Calculated properties

1. Fm-3m Cu(110) on Pnma Sr3SiO(100): r2SCAN+rVV10 (remark: this method failed a lab check: work of separation) interfacial work of separation 1.37 J m⁻²
2. CaO₂H₂(0001)/cubic BN(110) interface: r2SCAN+rVV10 interfacial work of separation 0.340 J m⁻², closest atomic contact across the interface 1.94 Å, interface dipole -0.612 eV
3. cubic CdS(110)/Ba₂BiSbO₆(112̄0) interface: r2SCAN+rVV10 interfacial work of separation 0.640 J m⁻², closest atomic contact across the interface 2.27 Å, interface dipole 1.09 eV
4. TiO₂(110) (P4₂/mnm)/tetragonal HfO₂(100) interface: r2SCAN+rVV10 interfacial work of separation 1.39 J m⁻², closest atomic contact across the interface 1.73 Å, interface dipole 1.43 eV